Computed values

Task: estimate the HSE06 result for Nb3TaMgLi2O8 in R-3m.
Answer: V/N 10.6 Å^3/atom

Q: What does r²SCAN give for Al6Be6C3Se5S4 in P-4m2?
A: The V/N is 15.9 Å^3/atom.

Q: What does r2SCAN+rVV10 give for Bi2Cu2Ba in I4/mmm?
A: The V/N is 25.9 Å^3/atom.

Task: estimate the r²SCAN result for Ba2AgO4 in I4/mmm.
Answer: V/N 16.1 Å^3/atom